First-principles data

crystal, theory, result
substitutional molybdenum on the sulfur sublattice of an unsupported 2H-MoS2 monolayer at 2% tensile biaxial strain, r²SCAN+rVV10, most stable charge with Fermi level in mid gap 0.00 e
an adatom of Co on free-standing monolayer 2H-MoSe2, HSE06, most stable charge with Fermi level in mid gap 1 e; highest stable charge 1 e; lowest stable charge 0.00 e